Relaxed structures from a DFT study of Rh(CH2CHCH2)(CH2CHCH) adsorbed on Rh(100)

They can include metastable forms and reference structures, such as a clean host or a free molecule. Learned potentials proposed many of the starting structures, and made any amorphous part.

A slab (C6H9Rh81), relaxed in rev-vdW-DF2 with the first 48 atoms held:
96
Lattice="10.7803 0 0 0 10.7803 0 0 0 25" pbc="T T F"
Rh 0 0 6
Rh 2.695 0 6
Rh 5.39 0 6
Rh 8.085 0 6
Rh 0 2.695 6
Rh 2.695 2.695 6
Rh 5.39 2.695 6
Rh 8.085 2.695 6
Rh 0 5.39 6
Rh 2.695 5.39 6
Rh 5.39 5.39 6
Rh 8.085 5.39 6
Rh 0 8.085 6
Rh 2.695 8.085 6
Rh 5.39 8.085 6
Rh 8.085 8.085 6
Rh 1.347 1.347 7.906
Rh 4.043 1.347 7.906
Rh 6.738 1.347 7.906
Rh 9.433 1.347 7.906
Rh 1.347 4.043 7.906
Rh 4.043 4.043 7.906
Rh 6.738 4.043 7.906
Rh 9.433 4.043 7.906
Rh 1.347 6.738 7.906
Rh 4.043 6.738 7.906
Rh 6.738 6.738 7.906
Rh 9.433 6.738 7.906
Rh 1.347 9.433 7.906
Rh 4.043 9.433 7.906
Rh 6.738 9.433 7.906
Rh 9.433 9.433 7.906
Rh 0 0 9.811
Rh 2.695 0 9.811
Rh 5.39 0 9.811
Rh 8.085 0 9.811
Rh 0 2.695 9.811
Rh 2.695 2.695 9.811
Rh 5.39 2.695 9.811
Rh 8.085 2.695 9.811
Rh 0 5.39 9.811
Rh 2.695 5.39 9.811
Rh 5.39 5.39 9.811
Rh 8.085 5.39 9.811
Rh 0 8.085 9.811
Rh 2.695 8.085 9.811
Rh 5.39 8.085 9.811
Rh 8.085 8.085 9.811
Rh 1.347 1.35 11.729
Rh 6.727 1.342 11.719
Rh 9.419 1.33 11.711
Rh 4.032 1.36 11.744
Rh 6.738 4.049 11.722
Rh 9.43 4.049 11.73
Rh 4.037 4.062 11.742
Rh 4.051 6.748 11.726
Rh 6.749 6.741 11.722
Rh 9.447 6.733 11.737
Rh 1.346 9.432 11.744
Rh 4.044 9.442 11.733
Rh 6.746 9.436 11.721
Rh 9.441 9.431 11.744
Rh 1.346 4.049 11.764
Rh 1.358 6.724 11.758
Rh 5.397 2.698 13.545
Rh 8.054 2.688 13.534
Rh 5.424 5.398 13.544
Rh 2.708 8.106 13.546
Rh 5.413 8.1 13.545
Rh 0.022 0.01 13.626
Rh 2.689 0.025 13.61
Rh 5.396 -0.001 13.555
Rh 10.68 2.642 13.581
Rh 2.739 2.725 13.578
Rh 0.001 5.383 13.612
Rh 8.097 5.392 13.554
Rh 8.091 8.085 13.556
Rh 10.776 8.065 13.562
Rh 8.07 10.774 13.554
Rh 2.773 5.471 13.727
Rh 1.328 3.833 15.327
C 2.08 0.313 15.624
C 0.674 0.719 15.635
C 0.244 2.109 15.556
C 3.175 5.939 15.79
H 3.205 7.042 15.808
H 2.793 1.084 15.954
H 4.177 5.508 15.956
H 10.092 2.313 16.114
H 2.268 10.114 16.087
H 10.767 0.039 16.168
C 2.122 5.361 16.615
H 1.283 6.022 16.867
H 3.155 3.554 17.27
C 2.201 4.092 17.253
H 1.515 3.855 18.068

A slab (C6H9Rh81), relaxed in rev-vdW-DF2 with the first 48 atoms held:
96
Lattice="10.7803 0 0 0 10.7803 0 0 0 25" pbc="T T F"
Rh 0 0 6
Rh 2.695 0 6
Rh 5.39 0 6
Rh 8.085 0 6
Rh 0 2.695 6
Rh 2.695 2.695 6
Rh 5.39 2.695 6
Rh 8.085 2.695 6
Rh 0 5.39 6
Rh 2.695 5.39 6
Rh 5.39 5.39 6
Rh 8.085 5.39 6
Rh 0 8.085 6
Rh 2.695 8.085 6
Rh 5.39 8.085 6
Rh 8.085 8.085 6
Rh 1.347 1.347 7.906
Rh 4.043 1.347 7.906
Rh 6.738 1.347 7.906
Rh 9.433 1.347 7.906
Rh 1.347 4.043 7.906
Rh 4.043 4.043 7.906
Rh 6.738 4.043 7.906
Rh 9.433 4.043 7.906
Rh 1.347 6.738 7.906
Rh 4.043 6.738 7.906
Rh 6.738 6.738 7.906
Rh 9.433 6.738 7.906
Rh 1.347 9.433 7.906
Rh 4.043 9.433 7.906
Rh 6.738 9.433 7.906
Rh 9.433 9.433 7.906
Rh 0 0 9.811
Rh 2.695 0 9.811
Rh 5.39 0 9.811
Rh 8.085 0 9.811
Rh 0 2.695 9.811
Rh 2.695 2.695 9.811
Rh 5.39 2.695 9.811
Rh 8.085 2.695 9.811
Rh 0 5.39 9.811
Rh 2.695 5.39 9.811
Rh 5.39 5.39 9.811
Rh 8.085 5.39 9.811
Rh 0 8.085 9.811
Rh 2.695 8.085 9.811
Rh 5.39 8.085 9.811
Rh 8.085 8.085 9.811
Rh 4.032 1.343 11.726
Rh 1.355 1.359 11.745
Rh 6.729 1.353 11.738
Rh 9.424 1.353 11.741
Rh 1.35 4.037 11.728
Rh 4.035 4.035 11.737
Rh 6.738 4.039 11.743
Rh 9.438 4.037 11.724
Rh 1.36 6.732 11.723
Rh 4.049 6.727 11.732
Rh 9.436 6.748 11.721
Rh 6.739 6.752 11.734
Rh 1.342 9.437 11.725
Rh 4.054 9.415 11.731
Rh 6.743 9.434 11.734
Rh 9.417 9.422 11.75
Rh 0.025 5.398 13.527
Rh 5.367 5.385 13.536
Rh 2.687 8.088 13.547
Rh 5.382 10.765 13.532
Rh 8.085 0.025 13.554
Rh 10.778 0.001 13.558
Rh 8.07 2.701 13.598
Rh 10.762 2.693 13.55
Rh 2.687 5.425 13.589
Rh 8.191 5.42 13.596
Rh 0.022 8.09 13.554
Rh 5.341 8.09 13.607
Rh 2.69 10.758 13.55
Rh 5.357 2.615 13.654
Rh 2.682 2.67 13.681
Rh 8.115 8.101 13.696
Rh 6.688 4.261 15.31
C 2.713 3.842 15.54
H 5.852 7.444 15.494
C 6.84 7.991 15.476
H 3.219 4.836 15.612
C 8.064 5.708 15.626
C 3.553 2.695 15.703
C 7.984 7.156 15.726
C 5.029 2.727 15.766
H 1.714 3.824 15.981
H 6.812 8.96 15.979
H 3.089 1.793 16.123
H 5.453 1.81 16.197
H 8.941 5.29 16.156
H 8.807 7.635 16.276
H 5.33 3.618 16.453

A slab (C6H9Rh81), relaxed in rev-vdW-DF2 with the first 48 atoms held:
96
Lattice="10.7803 0 0 0 10.7803 0 0 0 25" pbc="T T F"
Rh 0 0 6
Rh 2.695 0 6
Rh 5.39 0 6
Rh 8.085 0 6
Rh 0 2.695 6
Rh 2.695 2.695 6
Rh 5.39 2.695 6
Rh 8.085 2.695 6
Rh 0 5.39 6
Rh 2.695 5.39 6
Rh 5.39 5.39 6
Rh 8.085 5.39 6
Rh 0 8.085 6
Rh 2.695 8.085 6
Rh 5.39 8.085 6
Rh 8.085 8.085 6
Rh 1.347 1.347 7.906
Rh 4.043 1.347 7.906
Rh 6.738 1.347 7.906
Rh 9.433 1.347 7.906
Rh 1.347 4.043 7.906
Rh 4.043 4.043 7.906
Rh 6.738 4.043 7.906
Rh 9.433 4.043 7.906
Rh 1.347 6.738 7.906
Rh 4.043 6.738 7.906
Rh 6.738 6.738 7.906
Rh 9.433 6.738 7.906
Rh 1.347 9.433 7.906
Rh 4.043 9.433 7.906
Rh 6.738 9.433 7.906
Rh 9.433 9.433 7.906
Rh 0 0 9.811
Rh 2.695 0 9.811
Rh 5.39 0 9.811
Rh 8.085 0 9.811
Rh 0 2.695 9.811
Rh 2.695 2.695 9.811
Rh 5.39 2.695 9.811
Rh 8.085 2.695 9.811
Rh 0 5.39 9.811
Rh 2.695 5.39 9.811
Rh 5.39 5.39 9.811
Rh 8.085 5.39 9.811
Rh 0 8.085 9.811
Rh 2.695 8.085 9.811
Rh 5.39 8.085 9.811
Rh 8.085 8.085 9.811
Rh 9.448 1.345 11.736
Rh 4.056 1.359 11.717
Rh 6.75 1.353 11.72
Rh 1.348 4.039 11.741
Rh 6.746 4.046 11.72
Rh 4.03 4.065 11.734
Rh 1.35 6.729 11.745
Rh 6.727 6.732 11.717
Rh 9.42 6.718 11.712
Rh 4.028 6.755 11.739
Rh 6.733 9.439 11.721
Rh 9.427 9.438 11.729
Rh 4.035 9.45 11.741
Rh 1.36 1.333 11.753
Rh 9.453 4.052 11.752
Rh 1.345 9.432 11.763
Rh 5.425 0.011 13.542
Rh 2.71 2.703 13.536
Rh 5.41 2.713 13.544
Rh 5.39 8.088 13.546
Rh 8.043 8.082 13.534
Rh 8.095 0.006 13.55
Rh 0 2.666 13.555
Rh 8.089 2.693 13.556
Rh 2.747 5.39 13.613
Rh 5.397 5.393 13.55
Rh 8.065 5.386 13.551
Rh 10.668 8.041 13.567
Rh 2.731 8.114 13.586
Rh 0.006 10.773 13.608
Rh 2.775 0.074 13.713
Rh 10.751 5.37 13.699
Rh 1.334 9.222 15.337
C 1.265 5.462 15.474
H 2.242 6.029 15.501
C 10.775 7.716 15.592
C 0.105 6.274 15.726
C 3.225 0.501 15.778
H 3.303 1.602 15.793
H 4.207 0.027 15.941
H 1.309 4.492 15.973
H 9.887 8.131 16.103
H 10.076 5.787 16.288
C 2.153 10.752 16.611
H 1.334 0.665 16.841
H 3.114 8.921 17.308
C 2.183 9.495 17.273
H 1.478 9.297 18.083

A slab (C6H9Rh81), relaxed in rev-vdW-DF2 with the first 48 atoms held:
96
Lattice="10.7803 0 0 0 10.7803 0 0 0 25" pbc="T T F"
Rh 0 0 6
Rh 2.695 0 6
Rh 5.39 0 6
Rh 8.085 0 6
Rh 0 2.695 6
Rh 2.695 2.695 6
Rh 5.39 2.695 6
Rh 8.085 2.695 6
Rh 0 5.39 6
Rh 2.695 5.39 6
Rh 5.39 5.39 6
Rh 8.085 5.39 6
Rh 0 8.085 6
Rh 2.695 8.085 6
Rh 5.39 8.085 6
Rh 8.085 8.085 6
Rh 1.347 1.347 7.906
Rh 4.043 1.347 7.906
Rh 6.738 1.347 7.906
Rh 9.433 1.347 7.906
Rh 1.347 4.043 7.906
Rh 4.043 4.043 7.906
Rh 6.738 4.043 7.906
Rh 9.433 4.043 7.906
Rh 1.347 6.738 7.906
Rh 4.043 6.738 7.906
Rh 6.738 6.738 7.906
Rh 9.433 6.738 7.906
Rh 1.347 9.433 7.906
Rh 4.043 9.433 7.906
Rh 6.738 9.433 7.906
Rh 9.433 9.433 7.906
Rh 0 0 9.811
Rh 2.695 0 9.811
Rh 5.39 0 9.811
Rh 8.085 0 9.811
Rh 0 2.695 9.811
Rh 2.695 2.695 9.811
Rh 5.39 2.695 9.811
Rh 8.085 2.695 9.811
Rh 0 5.39 9.811
Rh 2.695 5.39 9.811
Rh 5.39 5.39 9.811
Rh 8.085 5.39 9.811
Rh 0 8.085 9.811
Rh 2.695 8.085 9.811
Rh 5.39 8.085 9.811
Rh 8.085 8.085 9.811
Rh 1.346 1.335 11.742
Rh 4.051 1.336 11.724
Rh 6.745 1.341 11.72
Rh 9.445 1.357 11.736
Rh 4.048 4.048 11.729
Rh 6.74 4.047 11.72
Rh 9.435 4.048 11.732
Rh 1.341 6.725 11.744
Rh 4.036 6.74 11.734
Rh 6.735 6.743 11.725
Rh 9.43 6.74 11.726
Rh 1.353 9.429 11.741
Rh 6.733 9.434 11.725
Rh 9.446 9.448 11.735
Rh 1.346 4.046 11.753
Rh 4.027 9.445 11.754
Rh 5.431 2.695 13.538
Rh 8.079 2.696 13.546
Rh 5.39 5.397 13.55
Rh 8.065 5.399 13.543
Rh 10.768 8.089 13.538
Rh 2.783 2.673 13.567
Rh 10.727 2.702 13.57
Rh 2.7 5.386 13.599
Rh 10.764 5.427 13.65
Rh 2.694 8.058 13.555
Rh 5.391 8.083 13.558
Rh 8.083 8.089 13.554
Rh 5.413 10.776 13.554
Rh 8.079 10.778 13.552
Rh 10.737 10.768 13.604
Rh 2.728 10.768 13.698
Rh 1.325 3.816 15.401
C 1.477 0.108 15.501
H 0.505 0.67 15.518
C 2.749 2.36 15.581
C 2.646 0.915 15.716
H 9.853 5.987 15.696
H 1.437 9.918 16.001
H 3.641 2.772 16.088
C 10.724 5.476 16.147
H 3.472 0.428 16.252
H 9.557 3.677 16.506
H 0.685 6.155 16.58
C 10.488 4.201 16.742
C 0.748 3.531 17.439
H 0.579 2.514 17.797
H 1.498 4.105 17.996

A slab (C6H9Rh81), relaxed in rev-vdW-DF2 with the first 48 atoms held:
96
Lattice="10.7803 0 0 0 10.7803 0 0 0 25" pbc="T T F"
Rh 0 0 6
Rh 2.695 0 6
Rh 5.39 0 6
Rh 8.085 0 6
Rh 0 2.695 6
Rh 2.695 2.695 6
Rh 5.39 2.695 6
Rh 8.085 2.695 6
Rh 0 5.39 6
Rh 2.695 5.39 6
Rh 5.39 5.39 6
Rh 8.085 5.39 6
Rh 0 8.085 6
Rh 2.695 8.085 6
Rh 5.39 8.085 6
Rh 8.085 8.085 6
Rh 1.347 1.347 7.906
Rh 4.043 1.347 7.906
Rh 6.738 1.347 7.906
Rh 9.433 1.347 7.906
Rh 1.347 4.043 7.906
Rh 4.043 4.043 7.906
Rh 6.738 4.043 7.906
Rh 9.433 4.043 7.906
Rh 1.347 6.738 7.906
Rh 4.043 6.738 7.906
Rh 6.738 6.738 7.906
Rh 9.433 6.738 7.906
Rh 1.347 9.433 7.906
Rh 4.043 9.433 7.906
Rh 6.738 9.433 7.906
Rh 9.433 9.433 7.906
Rh 0 0 9.811
Rh 2.695 0 9.811
Rh 5.39 0 9.811
Rh 8.085 0 9.811
Rh 0 2.695 9.811
Rh 2.695 2.695 9.811
Rh 5.39 2.695 9.811
Rh 8.085 2.695 9.811
Rh 0 5.39 9.811
Rh 2.695 5.39 9.811
Rh 5.39 5.39 9.811
Rh 8.085 5.39 9.811
Rh 0 8.085 9.811
Rh 2.695 8.085 9.811
Rh 5.39 8.085 9.811
Rh 8.085 8.085 9.811
Rh 1.348 1.345 11.739
Rh 9.432 1.344 11.722
Rh 1.336 4.044 11.729
Rh 4.035 4.046 11.735
Rh 6.724 4.039 11.74
Rh 9.422 4.032 11.741
Rh 1.346 6.747 11.719
Rh 4.043 6.749 11.733
Rh 6.728 6.734 11.732
Rh 9.433 6.726 11.721
Rh 1.349 9.443 11.741
Rh 6.728 9.422 11.728
Rh 9.446 9.418 11.716
Rh 4.055 9.451 11.749
Rh 6.731 1.347 11.75
Rh 4.053 1.357 11.753
Rh 2.656 2.701 13.544
Rh 2.668 5.418 13.536
Rh 8.082 5.393 13.546
Rh 8.094 8.049 13.536
Rh 5.411 0.008 13.612
Rh 10.771 0.026 13.626
Rh 8.067 2.721 13.57
Rh 10.751 2.691 13.604
Rh 5.371 5.393 13.613
Rh 10.778 5.398 13.553
Rh 0.007 8.069 13.555
Rh 2.692 8.097 13.554
Rh 5.392 8.096 13.563
Rh 8.125 10.685 13.57
Rh 2.714 10.779 13.566
Rh 5.313 2.76 13.713
Rh 6.905 1.351 15.357
C 8.646 0.248 15.502
C 10.031 0.693 15.614
C 10.421 2.105 15.613
C 5.164 4.816 15.642
H 3.629 3.282 15.696
C 4.729 3.417 15.71
H 9.638 2.812 15.93
H 4.404 5.545 15.967
H 0.606 2.302 16.099
H 6.147 5.008 16.096
H 8.418 10.13 16.11
H 10.699 0.017 16.175
C 5.464 2.388 16.431
H 4.836 1.602 16.879
H 6.244 2.777 17.121
